{"compound": "amorphous In-Ga oxide (In:Ga = 1:2)", "system": "O atom (bonded to 3 Ga; 2.57 Å from the defect) at an O vacancy (charge 0; the missing O was bonded to 4 Ga; nearest metals Ga at 1.8 Å, Ga at 2.1 Å, Ga at 2.3 Å, Ga at 2.3 Å and Ga at 3.2 Å)", "method": "HSE06 on r²SCAN geometries", "remark": "such values missed their lab check; a learned potential made the glass", "C_Q(¹⁷O) [MHz]": 6.44}
{"compound": "perovskite CaTiO3 with 1 Sc for Ti and 1 F for O in 8 formula units", "system": "lowest arrangement found, stress-free, space group P1, pseudocubic axes a ≤ b ≤ c, single domain at 0 K and fixed strain", "method": "LDA", "remark": "the same calculation in r2SCAN+rVV10 missed its lab check; functionals disagree on how polar it is; the cell is polar, so this may be a frozen ferroelectric's response; r2SCAN+rVV10 overestimates undoped CaTiO3's permittivity", "smallest eigenvalue of the static dielectric tensor": 105, "intermediate principal value of the static permittivity tensor": 171, "largest principal static dielectric constant": 242}
{"compound": "single gas-phase pair of neutral Be and S atoms", "system": "lowest electronic state identified", "method": "scalar-relativistic r²SCAN", "HOMO eigenvalue at an interatomic distance of 0.7 Å [eV]": -5.98, "HOMO eigenvalue at an interatomic distance of 0.8 Å [eV]": -5.83, "HOMO eigenvalue at an interatomic distance of 0.9 Å [eV]": -5.82, "HOMO eigenvalue at an interatomic distance of 1 Å [eV]": -5.91, "HOMO eigenvalue at an interatomic distance of 1.1 Å [eV]": -6.22, "HOMO eigenvalue at an interatomic distance of 1.2 Å [eV]": -6.64}
{"compound": "(0001) surface of β-Si3N4 terminated by NH2 (6.0 nm⁻²) and NH (6.0 nm⁻²)", "system": "etch step (*N)2(*NH)SnF + HF(g) → (*N)2SnF2···*NH2 (HF adding across the Sn-N back bond (to *NH); Sn in place of the reacting Si atom), in-plane cell area of 1.50 nm²", "method": "r²SCAN+rVV10", "remark": "the saddle may be that of another motion", "zero-point vibrational energy (ZPVE) correction to the barrier height from the adsorbed state [eV]": 0.02, "zero-point correction to the barrier measured from the separated reactants [eV]": 0.06}
{"compound": "free-standing ZrO2 slab (parent phase: monoclinic P21/c, orientation: (100), cation layers: 6)", "system": "H2O uptake: 3 per 28 Å² per face", "method": "r²SCAN+rVV10", "remark": "this method missed its lab check", "specific surface energy (mean of both faces, relative to the crystal and free H2O at 0 K) [J/m²]": -0.5, "E_ads per H2O on the clean slab (negative if exothermic) [eV]": -1.392}
{"compound": "transition state for SiCl(CH3)3 + SiH3NHSiH3 → Si(CH3)3(N(SiH3)2) + HCl in the gas phase", "system": "singlet path; second reactant: a molecular model of an imide bridge; surface modeled: silicon nitride", "method": "ωB97X-D3(BJ)", "unsigned imaginary frequency ν_i [cm-1]": 129, "Hirshfeld charge of the first reactant fragment [e]": -0.21}
{"compound": "sapphire (Al2O3)", "system": "Pt in an interstitial position, lowest-energy structure taken separately for each charge", "method": "r2SCAN", "remark": "not checked against measurements", "trace of the relaxation volume tensor for q = +1, E_F at the VBM [Å^3]": 21.9, "relaxation volume of the defect with charge +1, electron chemical potential at the CBM [Å^3]": 29.8}
{"compound": "amorphous Ga-Zn oxide (Ga:Zn = 5:1)", "system": "Ga atom (neighbours O at 1.80, 1.83 and 1.89 Å; nearest metal Ga at 2.74 Å; 1.8 Å from the defect) with the most spin in its sphere at an O vacancy holding one H (charge 0; as H on metal; the missing O was bonded to 3 Ga; nearest metals Ga at 1.6 Å, Ga at 1.8 Å, Ga at 2.0 Å, Ga at 3.5 Å and Ga at 3.5 Å)", "method": "r2SCAN", "remark": "not checked against measurements; a learned potential made the glass; the structure isn't a minimum in HSE06; this method's Ga and In couplings were 30 to 70% too small in two measured radicals; the isotropic part lacks core polarization; this form is never the stable one in HSE06", "⁶⁹Ga isotropic hyperfine coupling constant [MHz]": 1472, "gallium-69 principal hyperfine value of least magnitude [MHz]": 1401, "principal ⁶⁹Ga HFCC (middle in magnitude) [MHz]": 1406, "largest-magnitude principal component of the gallium-69 hyperfine interaction [MHz]": 1610}
{"compound": "Ta", "space_group": "Im-3m", "method": "PBEsol on rescaled r²SCAN geometries", "remark": "not checked against measurements", "bulk ballistic conductance per unit area along [100] at 300 K [×10¹⁵ S/m²]": 1.85}
{"compound": "gaseous GeS", "system": "name: germanium monosulfide", "method": "PBE0-D3(BJ)//ωB97X-D3(BJ)", "remark": "not checked against measurements", "adiabatic ionization energy [eV]": 9.86, "electron affinity (vertical) [eV]": 0.57, "adiabatic electron affinity (EA_a) [eV]": 0.72, "vertical detachment energy of the anion [eV]": 0.80}
{"compound": "single gas-phase pair of neutral C and Ca atoms", "system": "lowest state found, referenced to the free atoms", "method": "scalar-relativistic r²SCAN", "remark": "not checked against measurements", "interaction potential at an internuclear distance of 0.35 Å [eV]": 811.7, "interaction potential at an internuclear distance of 0.4 Å [eV]": 585.3, "interaction potential at an internuclear distance of 0.45 Å [eV]": 437.1, "interaction potential at an internuclear distance of 0.5 Å [eV]": 334.8, "interaction potential at an internuclear distance of 0.6 Å [eV]": 199.9, "interaction potential at an internuclear distance of 0.7 Å [eV]": 116.0}
{"compound": "vertical stack of 4 MoS2 monolayers in the order AbA/CaC/AcA/CbC", "system": "stacking listed bottom to top, anions in uppercase", "method": "optB86b-vdW", "remark": "not checked against measurements", "perpendicular separation of neighbouring atomic planes across the gap between layers 1 and 2 from the bottom [Å]": 3.037, "perpendicular separation of neighbouring atomic planes across the gap between layers 2 and 3 from the bottom [Å]": 3.058, "perpendicular separation of neighbouring atomic planes across the gap between layers 3 and 4 from the bottom [Å]": 3.037}
{"compound": "β-Ga2O3", "space_group": "C2/m", "system": "complex formed by Be on the Ga site and S on the O site, charge +3, at a 6-fold site of Ga and a 4-fold site of O, C1 but nearly Cs symmetry, local vibrational mode: the 3rd highest of 3", "method": "HSE06 at r²SCAN's lattice", "remark": "its lab check passed, but had no case like this; the structure may be metastable in r2SCAN; may lie within the host's longitudinal optical band", "harmonic vibrational wavenumber [cm-1]": 862}
{"compound": "wurtzite GaN", "space_group": "P6_3mc", "system": "Na on the Ga site, overall spin moment 1 μB when the defect charge is -1, 0 μB when it is -2", "method": "DD-r²SCAN", "remark": "such values missed their lab check", "Franck–Condon shift d_FC in charge state -1, from the geometry of charge state -2 [eV]": 0.56, "Huang–Rhys factor for lattice relaxation after the charge-state change -2 → -1, evaluated in charge state -1": 13, "effective vibrational quantum ħΩ at charge -1 along the generalized coordinate Q between charge states -1 and -2 [meV]": 36, "Franck–Condon shift d_FC in charge state -2, from the geometry of charge state -1 [eV]": 0.66, "Huang–Rhys factor for lattice relaxation after the charge-state change -1 → -2, evaluated in charge state -2": 15, "effective vibrational quantum ħΩ at charge -2 along the generalized coordinate Q between charge states -1 and -2 [meV]": 40}
{"compound": "baddeleyite-type HfO2", "system": "complex formed by N on the O site and H in an interstitial position, O site type: 3 × Hf at mean 2.08 Å, spin polarization 0 μB at q = +2 and 1 μB at q = +1", "method": "DD-r²SCAN + one-dimensional multiphonon theory with HSE06 coupling", "remark": "a lower electronic state was found; one charge is never the lowest (negative U); the carrier changes its orbital on the way; one vibration describes it poorly; the host also self-traps holes; such values missed their lab check badly, and real capture can be far faster", "hole capture cross-section σ_p at 300 K via direct multiphonon emission, defect charge q = +1 before capture [cm²]": 1.3e-20}
{"compound": "amorphous In2O3", "system": "In atom (bonded to 6 O at 2.11 to 2.25 Å) (the higher in coupling of 2 such), pristine structure from quench run 4", "method": "r²SCAN with semicore states", "remark": "such values missed their lab check, which had only other elements; a learned potential made the glass", "¹¹⁵In quadrupole coupling C_Q (eQV_zz/h) [MHz]": 182}
{"compound": "aqueous 1:1 reaction of [Ce(H2O)8]³⁺ with the SO4²⁻ anion yielding [Ce(SO4)(H2O)7]⁺ plus H2O", "system": "ligand, in any protonation state: sulfate", "method": "PBE0-D3(BJ)/SMD//B3LYP-D4 with no outer waters", "remark": "the same calculation in ωB97M-V/SMD missed its lab check; the method's mean absolute error on like measurements is 8.8 log units", "log stability constant (log₁₀ K) at 25 °C": 11.7}
{"compound": "a-In–Ga–Zn–O with cation ratio In:Ga:Zn = 4:2:3", "system": "O atom (bonded to 2 In and 1 Zn; 3.54 Å from the defect) at an O vacancy (charge +2; the missing O was bonded to 2 In, 1 Ga and 1 Zn; nearest metals Ga at 2.1 Å, In at 2.4 Å, In at 2.5 Å, Zn at 2.7 Å and In at 3.0 Å)", "method": "r2SCAN", "remark": "such values missed their lab check; a learned potential made the glass", "C_Q(¹⁷O) [MHz]": 5.59, "quadrupolar asymmetry": 0.38}
{"compound": "amorphous In-Zn oxide (In:Zn = 1:5)", "system": "O atom (bonded to 4 Zn; 3.00 Å from the defect) (the higher in coupling of 2 such) at interstitial H (charge -1; as a hydroxyl; nearest metals Zn at 2.3 Å, Zn at 2.3 Å, In at 2.5 Å, Zn at 2.6 Å and Zn at 2.6 Å)", "method": "LAK on r²SCAN geometries", "remark": "such values missed their lab check; a learned potential made the glass; it may ionize in a larger cell; metals trap two of the electrons, and in HSE06 such forms are almost never as stable as charge +1; includes a lasting rearrangement of the glass", "C_Q(¹⁷O) [MHz]": 2.53}
{"compound": "gaseous PbBr2⁺", "system": "doublet, cation of: lead dibromide", "method": "ωB97X-D3(BJ)", "centre-to-ligand Pb–Br distance [Å]": 2.639, "angle Br-Pb-Br [degrees]": 66}
{"compound": "CoCp2 adsorbed on Si(100)-(2×1), with one Cl on each dimer atom", "system": "not dissociated, surface concentration 0.85E14 cm-2", "method": "r²SCAN+rVV10", "remark": "the gap nearly closes, so it's sensitive to the cell and method", "net charge of the adsorbed species by Bader partitioning [e]": 0.47, "shift in the local vacuum level above the surface upon adsorption [eV]": -1.93, "magnitude of the net Hirshfeld spin moment on the adsorbate [Bohr magnetons]": 0.49}
{"compound": "β-Ga2O3 (C2/m) with Sb on 4.17% of the Ga sites (1.6×10²¹ cm⁻³)", "system": "periodic array of neutral dopants, site beside 6 O, at the undoped r2SCAN lattice, site symmetry m", "method": "r2SCAN", "remark": "not checked against measurements; another form is close in energy, and other methods may prefer it", "lattice strain along a if the cell were freed [%]": 0.726, "lattice strain along b if the cell were freed [%]": 0.988, "lattice strain normal to a and b if the cell were freed [%]": 0.509, "linear lattice dilation per unit dopant density [Å^3]": 4.67, "calculated lattice-strain component of ΔE_g upon doping [eV]": -0.176}
{"compound": "AlHMe2 adsorbed on hydroxylated anatase TiO2(001), with 4.7 terminal OH per nm²", "system": "not dissociated, surface concentration 0.78E14 cm-2", "method": "r²SCAN+rVV10", "remark": "the real surface's reconstruction is left out; at best metastable, as a reacted form is lower in r2SCAN+rVV10", "net charge of the adsorbed species by Bader partitioning [e]": 0.22, "shift in the local vacuum level above the surface upon adsorption [eV]": -0.16}
{"compound": "clean strained-Ge (001) surface (2×1, −3.0% in-plane strain)", "system": "reaction SiH2Cl2(g) → SiH2Cl* + Cl* (dissociative adsorption; the two halves go to facing atoms of two dimer rows) at whichever two nearby dimer atoms give the lowest path (bare Ge and bare Ge), surface supercell of 2.41 nm²", "method": "r²SCAN+rVV10", "Si-Ge bond length of the newly formed bond in the product [Å]": 2.38, "Cl-Ge bond length of the newly formed bond in the product [Å]": 2.22}
{"compound": "the gas-phase dissociative electron attachment e⁻ + SbClBr2 → SbBr2 + Cl⁻", "method": "B2GP-PLYP-D3(BJ)//ωB97X-D3(BJ)", "remark": "not checked against measurements", "thermodynamic threshold energy at 0 K [eV]": -0.26}
{"compound": "unsaturated bond on a Si atom bonded to three other Si atoms, close to the interface of HfSiO4 on Si(001)", "system": "0.5 Å into the Si from interface 2, the lower (001) face of Si against HfSiO4, total charge 0, reaction: Si• + H2 → Si-H + H", "method": "LC-ωPBE", "remark": "one path at one site in one model; the released atom ends up bonded, not free; an end point may not be fully relaxed; more than one step, with one saddle converged; the same calculation in HSE06 missed its lab check", "apparent reaction barrier measured from the isolated neutral dangling bond and gaseous H2 [eV]": 1.18}
{"compound": "θ-CuGa2", "system": "DFT-r2SCAN optimised crystal structure", "method": "PBEsol + Boltzmann transport with a constant mean free path", "remark": "the same calculation in r2SCAN missed its lab check", "Hall carrier concentration n_H at 295 K (from the magnitude of the mean R_H) [×10²² cm⁻³]": 117, "Hall mobility per nm of mean free path at 295 K [cm2/V·s]": 0.0555}
{"compound": "amorphous InGaZnO4", "system": "metal with a share of the trapped electrons at an O vacancy holding one H (charge -1; with two electrons trapped on metals)", "method": "HSE06 ΔSCF on r²SCAN geometries", "remark": "not checked against measurements; a learned potential made the glass; without the cell's charged background, about 0.2 eV higher per unit of positive charge; some sites may ionize in a larger cell; some sites aren't minima in HSE06; some sites include a lasting rearrangement of the glass; most sites are probably less stable than at charge +1", "mean In 3d core-level binding-energy shift over the 11 sites bonded to 3 O (relative to the In mean in the defect-free film) [eV]": -0.25, "mean In 3d core-level binding-energy shift over the 16 sites bonded to 4 O (relative to the In mean in the defect-free film) [eV]": -0.59, "mean In 3d core-level binding-energy shift over the 5 sites bonded to 5 O (relative to the In mean in the defect-free film) [eV]": -0.50}
{"compound": "the gas-phase dissociative ionization e⁻ + AlBrI → AlBr + I⁺ + 2 e⁻", "method": "B2GP-PLYP-D3(BJ)//ωB97X-D3(BJ)", "remark": "not checked against measurements", "thermodynamic threshold energy at 0 K [eV]": 11.91}
{"compound": "Be-doped InAs (F-43m, 2.8×10²⁰ cm⁻³, 1.56% of In sites substituted)", "system": "periodically repeated neutral impurity, at the pure host's r2SCAN+rVV10 lattice constants, SOC not included", "method": "LAK on r²SCAN geometries", "remark": "not checked against measurements", "E_VBM − E_F [eV]": 0.108, "depth of E_F below the CB edge [eV]": 0.704}
{"compound": "a-In–Ga–Zn–O with cation ratio In:Ga:Zn = 2:1:3", "system": "O atom (bonded to 2 In and 2 Zn; 2.98 Å from the defect) at an O vacancy (charge +2; the missing O was bonded to 2 In, 1 Ga and 1 Zn; nearest metals In at 2.4 Å, In at 2.5 Å, Zn at 2.6 Å, Ga at 2.8 Å and Zn at 2.9 Å)", "method": "r2SCAN", "remark": "not checked against measurements; a learned potential made the glass; without the cell's charged background, about 0.2 eV higher per unit of positive charge; with the core hole its sign may differ", "initial-state contribution to the O 1s binding energy shift from the average over O atoms in the defect-free film [eV]": -0.09, "O 1s binding energy shift in the initial-state approximation, relative to the same atom without the defect [eV]": 0.26}
{"compound": "single gas-phase pair of neutral Sr and Ru atoms", "system": "lowest electronic state identified", "method": "scalar-relativistic r²SCAN", "remark": "the basis may hold a barely bound electron too tightly", "HOMO eigenvalue at an interatomic distance of 0.4 Å [eV]": -0.74}